Calculated properties

1. cesium niobium bromide (CsNbBr3) (space group P63/mmc, no. 194): HSE maximum atomic magnetic moment μ_max 1.74 μ_B, saturation magnetisation μ_0M_s 0.00 T, energy of the lowest non-ferromagnetic order relative to the ferromagnetic state -192 meV per magnetic atom
2. potassium gadolinium fluoride (K3GdF6) (space group P21/c, no. 14): r²SCAN+rVV10 (remark: the magnetic order is undecided) maximum atomic magnetic moment μ_max 6.83 μ_B, saturation magnetisation μ_0M_s 0.44 T, energy of the lowest non-ferromagnetic order relative to the ferromagnetic state 0.0 meV per magnetic atom
3. RbMn2PO (space group I4mm, no. 107): r²SCAN+rVV10 maximum atomic magnetic moment μ_max 3.58 μ_B, saturation magnetisation μ_0M_s 0.00 T, energy of the lowest non-ferromagnetic order relative to the ferromagnetic state -555 meV per magnetic atom
4. Y-Nb-Fe compound YNb4Fe8 (space group P6/mmm, no. 191): r²SCAN maximum atomic magnetic moment μ_max 2.77 μ_B, saturation magnetisation μ_0M_s 0.00 T, absolute DOS spin polarization at E_F 0.0 %, energy of the lowest non-ferromagnetic order relative to the ferromagnetic state -7 meV per magnetic atom